Q: What does r2SCAN, harmonic give for BaW2O6 (space group C2/m) (element: Ba)?
A: The RMS displacement of Ba along one axis at 298 K (r2SCAN) is 0.099 Å.